{"compound": "C9H4Cl6O4", "space_group": "P21", "method": "r2SCAN+rVV10", "elastic stiffness constant C46 [GPa]": -0.5}